First-principles data

- a free-standing (101) film of 5 cation layers cut from polar orthorhombic (Pca21) ZrO2, polar axis c, bare, faces named by its polarization as cut: HSE06 on r2SCAN+rVV10 geometries (remark: not checked against measurements) polymorph energy of the bulk from which the slab was cut, measured from the monoclinic (P21/c) bulk 62.7 meV per cation
- a free-standing (111) film of 4 cation layers cut from polar orthorhombic (Pca21) HfO2, polar axis c, bare: HSE06 on r2SCAN+rVV10 geometries (remark: not checked against measurements) polymorph energy of the bulk from which the slab was cut, measured from the monoclinic (P21/c) bulk 72.4 meV per cation, vacuum level difference between the polar faces (positive minus negative) -1.87 eV
- free-standing Hf$_{0.5}$Zr$_{0.5}$O$_2$ slab (parent phase: tetragonal P42/nmc, orientation: (112), cation layers: 4), 3.6 x 3.6 x 5.2 Å reference cell for hkl, interleaved Hf and Zr planes, uncovered surfaces: LDA on r2SCAN+rVV10 geometries (remark: not checked against measurements) polymorph energy of the bulk from which the slab was cut, measured from the monoclinic (P21/c) bulk 84.7 meV per cation